Simulation summary

Crystal	Space group	Case	Method	Remark	Result	lab value
Ti2GeSi3	P2	Bi substituting for Ge (Bi(Ge)) (site 1 of 2), sublattice concentration 1/6	PBEsol	-	substitution energy 1.9 eV	-
Cr4O4BrCl3	-	two-dimensional structure	HSEsol	-	net magnetic moment 1.0 μB/atom	-
LiAg3	P63/mmc	neutral vacant Li site (Va(Li)), +3% biaxial (0001) strain, 24-atom supercell, Ag-rich conditions	PBEsol	-	formation energy 1.2 eV	-
hexagonal Laves phase TaCr2(10-10) surface	-	12.6 Å thin film	PBEsol	doubtful	density of states within about 0.2 eV of the Fermi level 1.145 states/eV per atom	-
InAl5As6	Pmm2	-	PBEsol	-	volume 24 Å³/atom	-
Ga2Al2As3P	Pm	-	PBE+D3	-	theoretical widest gap near the Fermi level 1.127 eV; theoretical gap between filled and empty levels 1.127 eV	-
Ga3AlAs4	P3m1	(11-20) surface, 10.0 Å film	rev-vdW-DF2	-	theoretical smallest direct gap 1.277 eV	Ga0.75Al0.25As (alloy, F-43m): band gap 1.81 eV (film, 300 K, direct, reflectivity)
GeSb2Se2Te2	R-3m	(10-11) surface, 3.5 Å film	LDA	-	density of states within about 0.2 eV of the Fermi level 0.459 states/eV per atom	-
ThTi2O6	C2/c	Hf substituting for Ti (Hf(Ti)), sublattice concentration 1/8	r2SCAN	-	lattice constant a 10.83 Å; lattice constant b 8.653 Å; lattice constant c 5.241 Å; mean distance from the doped site to its 6 nearest neighbours 2.067 Å; change in volume per atom 1.432 %	-
Sb2SeTe2	-	neutral vacant Sb site (Va(Sb)) (next to 6 Te) in a sheet, 35-atom simulation cell, with respect to the elemental phases	r2SCAN	doubtful: it includes the strain energy of another functional's geometry	formation energy 1.6 eV	-
BaMg4Si3	P4/mmm	Ge substituting for Si (Ge(Si)) (9-fold site), 8.33% Ge-doped	r2SCAN	-	density of states within about 0.4 eV of the Fermi level 0.124 states/eV per atom	-
Sb4SSe2Te3	-	neutral vacant Sb site (Va(Sb)) (next to 2 S, 3 Se and 1 Te) in a sheet, 20-atom simulation cell, with respect to the elemental phases	PET-OMat-S+D3(BJ) (machine-learned potential)	-	formation energy 1.8 eV	-
Co3Ni3Sn4Te2S2	Cm	-	SevenNet-l3i5 (machine-learned potential)	doubtful: it relaxed to a cell whose proportions differ from the given one's by over 8%	volume 18 Å³/atom	-
LaY2LuO6(11-20) surface	P3m1	7.4 Å thin film	PBEsol	-	mean distance to the nearest neighbour 2.179 Å; distance between the film's outermost nuclei 6.002 Å; shortest distance between two atoms 2.042 Å	-
Sr2Pb3	P4/mbm	-	PBE	-	density of states within about 0.2 eV of the Fermi level 0.582 states/eV per atom	-
AuSb2	Pa-3	neutral vacant Au site (Va(Au)), 24-site supercell, μ_Au at the Au-rich limit	MACE-MPA-0 (machine-learned potential)	-	formation energy 1.5 eV	-